Computed values

compound  system  functional  remark  result
slab model of the orthorhombic Pca21 Hf0.5Zr0.5O2 (011) surface (free-standing, 8 cation layers)  polar direction c, Hf/Zr/Hf/Zr plane sequence, each surface loses 3 O and gains as many NH per 37 Å² cell  one-shot HSE06 on r2SCAN+rVV10 orbitals and geometries  not checked against measurements; it may have no barrier to the lower form; sensitive to the arrangement of H; only metastable; the k-mesh can miss a band edge  electron affinity (from the bulk band edge, polarization's positive face) -0.06 eV; electron affinity (from the bulk band edge, polarization's negative face) 0.70 eV
isolated slab with 8 metal-atom layers built from bulk P21/c HfO2 in the (001) orientation  after adsorption of 2 H2O per 26 Å² on each of the two surfaces  r2SCAN+rVV10  not checked against measurements; sensitive to the arrangement of H; the k-mesh can miss a band edge  electron affinity (from the bulk band edge, mean of both faces) 1.74 eV
(0001)-cut slab of B4 (wurtzite, P63mc) AlN with 3 cationic layers and vacuum on both sides  2×2 surface unit cell (33 Å²) with 3 each of OH⁻ and H⁺ adsorbed on the positive and negative sides, respectively  r2SCAN+rVV10  not checked against measurements; sensitive to the arrangement of H; the k-mesh can miss a band edge  electron affinity (from the bulk band edge, polarization's positive face) 0.56 eV; electron affinity (from the bulk band edge, polarization's negative face) -0.28 eV
a free-standing (001) film of 6 cation layers cut from tetragonal (P42/nmc) ZrO2  indexed on a 3.6 × 3.6 × 5.2 Å cell, with 2 HF taken up on each face per 26 Å² cell  HSE06 on r2SCAN+rVV10 geometries  not checked against measurements; it may have no barrier to the lower form; sensitive to the arrangement of H; only metastable; the k-mesh can miss a band edge  electron affinity (from the bulk band edge, mean of both faces) 3.13 eV